Simulation summary

r2SCAN+rVV10//rev-vdW-DF2 predicts that the reaction MeCpH* → (MeCp)* + H* on Si-terminated ZrSi2(021) (axes c < a < b) (MeCpH: 1-methylcyclopentadiene) (remark: not checked against measurements) has a ΔE_rxn (species adsorbed separately) of -0.12 eV.